DFT results

Compound; Symmetry; System; Method; Result
SrRu2O6 (strontium ruthenium oxide); P-31m, trigonal; for T = 600 K; DFT-r2SCAN; "median heat-carrier speed in the most thermally conductive direction 2.2 km/s; median lifetime of heat-carrying phonons along the direction of highest thermal conductivity 3.6 ps"
alpha-Zr2O(PO4)2; C2/m; at 600 K; DFT-r2SCAN; "median velocity of phonons carrying heat along the worst-conducting direction 2.0 km/s; median lifetime of heat-carrying phonons along the direction of lowest thermal conductivity 5.2 ps"
RbAgTe (rubidium silver telluride); P63/mmc, hexagonal; for T = 300 K; r2SCAN+rVV10; "median velocity of phonons carrying heat along the worst-conducting direction 1.1 km/s; median lifetime of heat-carrying phonons along the direction of lowest thermal conductivity 12 ps"
InMoO4 (indium molybdenum oxide); C2/c, monoclinic; for T = 300 K; r2SCAN+U; "median heat-carrier speed in the most thermally conductive direction 2.3 km/s; median lifetime of heat-carrying phonons along the direction of highest thermal conductivity 6.1 ps"
CaIn2S4; Cccm; at 300 K; DFT-r2SCAN; "median velocity of phonons carrying heat along the worst-conducting direction 1.2 km/s; median lifetime of heat-carrying phonons along the direction of lowest thermal conductivity 5.1 ps"
P-phase Cu2MoS4; -; for T = 300 K; r2SCAN+rVV10; "median heat-carrier speed in the most thermally conductive direction 2.2 km/s; median lifetime of heat-carrying phonons along the direction of highest thermal conductivity 16 ps"
AgIn3As2S2; P-4m2, tetragonal; for T = 600 K; r2SCAN+rVV10; "median velocity of phonons carrying heat along the worst-conducting direction 1.5 km/s; median lifetime of heat-carrying phonons along the direction of lowest thermal conductivity 14 ps"
ordered CrSI0.5Br0.5; Pmm2, orthorhombic; for T = 300 K; r2SCAN+rVV10; "median velocity of phonons carrying heat along the worst-conducting direction 0.86 km/s; median lifetime of heat-carrying phonons along the direction of lowest thermal conductivity 25 ps"
SrPd4O8; R-3m; at 600 K; DFT-r2SCAN; "median heat-carrier speed in the most thermally conductive direction 2.2 km/s; median lifetime of heat-carrying phonons along the direction of highest thermal conductivity 3.2 ps"
YBiTe3; P21/m; at 600 K; r2SCAN+rVV10; "median velocity of phonons carrying heat along the worst-conducting direction 0.94 km/s; median lifetime of heat-carrying phonons along the direction of lowest thermal conductivity 22 ps"
Ti2InN (titanium indium nitride); P63/mmc, hexagonal; for T = 600 K; DFT-r2SCAN; "median heat-carrier speed in the most thermally conductive direction 2.1 km/s; median lifetime of heat-carrying phonons along the direction of highest thermal conductivity 4.8 ps"
Ca2Pt3O8 (calcium platinum oxide); C2/m, monoclinic; for T = 600 K; DFT-r2SCAN; "median velocity of phonons carrying heat along the worst-conducting direction 1.7 km/s; median lifetime of heat-carrying phonons along the direction of lowest thermal conductivity 18 ps"
Mg2Rh3O8 (magnesium rhodium oxide); C2/m, monoclinic; for T = 600 K; DFT-r2SCAN; "median velocity of phonons carrying heat along the worst-conducting direction 2.3 km/s; median lifetime of heat-carrying phonons along the direction of lowest thermal conductivity 7.3 ps"
SrPb2O2Se; P21/m, monoclinic; for T = 600 K; DFT-r2SCAN; "median heat-carrier speed in the most thermally conductive direction 1.5 km/s; median lifetime of heat-carrying phonons along the direction of highest thermal conductivity 1.4 ps"
ordered Ba0.5Sr0.5AgSeF; P4mm, tetragonal; for T = 300 K; DFT-r2SCAN; "median heat-carrier speed in the most thermally conductive direction 1.3 km/s; median lifetime of heat-carrying phonons along the direction of highest thermal conductivity 1.8 ps"
KCuPO4; Cmce, orthorhombic; for T = 300 K; DFT-r2SCAN; "median heat-carrier speed in the most thermally conductive direction 2.4 km/s; median lifetime of heat-carrying phonons along the direction of highest thermal conductivity 5.3 ps"
TaSb3S8; R-3m, rhombohedral; for T = 300 K; r2SCAN+rVV10; "median velocity of phonons carrying heat along the worst-conducting direction 1.4 km/s; median lifetime of heat-carrying phonons along the direction of lowest thermal conductivity 39 ps"
CsMgBr3 (cesium magnesium bromide); P63/mmc, hexagonal; for T = 300 K; r2SCAN+rVV10; "median heat-carrier speed in the most thermally conductive direction 2.2 km/s; median lifetime of heat-carrying phonons along the direction of highest thermal conductivity 2.0 ps"
CaTaAsO6; P-31c, trigonal; for T = 300 K; DFT-r2SCAN; "median heat-carrier speed in the most thermally conductive direction 2.2 km/s; median lifetime of heat-carrying phonons along the direction of highest thermal conductivity 9.6 ps"
NbOBr2; C2; at 300 K; r2SCAN+rVV10; "median velocity of phonons carrying heat along the worst-conducting direction 1.2 km/s; median lifetime of heat-carrying phonons along the direction of lowest thermal conductivity 38 ps"
AuF; Pnma; at 300 K; r2SCAN+rVV10; "median heat-carrier speed in the most thermally conductive direction 1.8 km/s; median lifetime of heat-carrying phonons along the direction of highest thermal conductivity 12 ps"
YTa7O19 (yttrium tantalum oxide); P-6c2, hexagonal; for T = 300 K; DFT-r2SCAN; "median velocity of phonons carrying heat along the worst-conducting direction 1.8 km/s; median lifetime of heat-carrying phonons along the direction of lowest thermal conductivity 2.2 ps"
CdI2 (cadmium iodide); P-3m1, trigonal; for T = 300 K; r2SCAN+rVV10; "median velocity of phonons carrying heat along the worst-conducting direction 0.99 km/s; median lifetime of heat-carrying phonons along the direction of lowest thermal conductivity 42 ps"
SmSI; R-3m; at 300 K; r2SCAN+rVV10; "median velocity of phonons carrying heat along the worst-conducting direction 0.97 km/s; median lifetime of heat-carrying phonons along the direction of lowest thermal conductivity 69 ps"